We ran DD-RSH-CAM on a Hf-on-Ga substitution in ordered Ga0.125Al0.875N (space group Cm) (ordered alloy) and found that its nearest-neighbour distance dNN of Hf (neighbour: N), charge +1 is 2.01 Å, its magnitude of the Hf displacement from its lattice site for defect charge +1 is 0.06 Å, its nearest-neighbour distance dNN of Hf (neighbour: N), charge 0 is 2.03 Å, its magnitude of the Hf displacement from its lattice site for defect charge 0 is 0.13 Å, its nearest-neighbour distance dNN of Hf (neighbour: N), charge -1 is 2.05 Å and its magnitude of the Hf displacement from its lattice site for defect charge -1 is 0.28 Å.
When a Hf-on-Al substitution in Al7BN8 (space group Cm) (alloy with ordered site occupancy, 4b crystallographic site with 4 adjacent nitrogen atoms, 1.90 Å away on average) is calculated with DD-RSH-CAM, the nearest-neighbour distance dNN of Hf (neighbour: N), charge -3 is 2.05 Å and the magnitude of the Hf displacement from its lattice site for defect charge -3 is 0.16 Å.
When a Hf-on-Al substitution in ordered Sc0.125Al0.875N (space group Cm) (alloy with ordered site occupancy, 2a crystallographic site with 4 adjacent nitrogen atoms, 1.91 Å away on average) is calculated with DD-RSH-CAM, the nearest-neighbour distance dNN of Hf (neighbour: N), charge +1 is 2.03 Å, the magnitude of the Hf displacement from its lattice site for defect charge +1 is 0.05 Å, the nearest-neighbour distance dNN of Hf (neighbour: N), charge 0 is 2.06 Å, the magnitude of the Hf displacement from its lattice site for defect charge 0 is 0.18 Å, the nearest-neighbour distance dNN of Hf (neighbour: N), charge -1 is 2.08 Å and the magnitude of the Hf displacement from its lattice site for defect charge -1 is 0.31 Å.
We ran r²SCAN on Hf on B's site in BN (space group F-43m) (remark: this charge state isn't settled) and found that its nearest-neighbour distance dNN of Hf (neighbour: N), charge 0 is 1.87 Å and its magnitude of the Hf displacement from its lattice site for defect charge 0 is 0.17 Å.
When a Hf-on-Y substitution in YAl3N4 (space group Cm) (ordered alloy) is calculated with HSE, the nearest-neighbour distance dNN of Hf (neighbour: N), charge +1 is 1.99 Å and the magnitude of the Hf displacement from its lattice site for defect charge +1 is 0.01 Å.